First-principles data

1. C3NbTa2 (space group No. 189): r2SCAN+rVV10 computed bandgap 0.00 eV